First-principles data

r²SCAN+D3(BJ)+SOC gives C7BrF4N (space group Pna2_1) (pressurized to 2 GPa) a m_h* (harmonic average over directions) of 2.083 mₑ.

SCAN gives strontium zirconium oxide (Sr4Zr3O10) (space group I4/mmm) (under uniaxial strain of +3% in the [100] direction) a m_h* (harmonic average over directions) of 1.542 mₑ.